Within DFT-HSE06, CdCo$_2$Ge$_2$ (P$\bar{3}$m1) (remark: without LO-TO splitting) is found to have a highest Γ-point phonon frequency of 315 cm⁻¹.